Simulation summary

## TiSi (Pm-3m)
PET-MAD-S 1.6 (machine-learned potential) results
energy relative to the Pnma structure: 461.6 meV/atom

## HAlO<sub>2</sub> (Cmc2<sub>1</sub>)
PBE+D3(BJ) results
energy relative to the Pnma structure: 9.01 meV/atom

## rock-salt SnS (Fm-3m)
CHGNet 0.3.0 (machine-learned potential) results
energy relative to the Pnma structure: -0.80 meV/atom

## alpha-CsPbBr<sub>3</sub>
SCAN results
remark: doubtful: it includes the strain energy of another functional's geometry
energy relative to the Pnma structure: 27.50 meV/atom